Computed values

Within BEEF-vdW, the UCu2Ge2(1 0 0) surface (I4/mmm, no. 139) (film 6.0 angstroms in thickness) is found to have a calculated band gap Eg of 0.00 eV. Experiment gives bulk UCu2Ge2 (ThCr2Si2 type, I4/mmm) a band gap of 0 eV (a metal, no gap).